Computed values

A surface Al atom (bonded to 4 O; 1.7 Å below the surface's top heavy atom; one of 7 alike) of OH-terminated α-Al2O3(0001) with terminal and bridging OH densities of 5.1 and 5.1 nm⁻², respectively was studied in HSE06 ΔSCF on r2SCAN+rVV10 geometries (remark: its calibration, in a metal, may not carry over), where its Al 2p3/2 core ionization energy (vacuum-level reference, calibrated using one measured peak) equals 79.43 eV.